DFT results

According to HSE06 at r2SCAN's lattice, an interstitial H atom paired with a native O interstitial in cubic Y$_2$O$_3$ (C1 geometry, q = -1) has a H...O separation between the hydrogen of the defect and the closest acceptor it points towards of 1.48 angstrom and an O–H bond length at the defect of 0.999 angstrom.